{"formula": "wurtzite Al₀.₇₅Sc₀.₂₅N doped with 16.7% Y on the cation sites", "case": "(0001) layer, +1% biaxial strain, one quasi-random Al₂₈Sc₁₂Y₈N₄₈ structure, lowest polarization-inversion path found with no constraint on the path, 48 formula units", "xc": "DFT (PBEsol)", "remark": "not checked against measurements", "energy barrier to polarisation reversal, ΔE_b [meV per formula unit]": 38.9}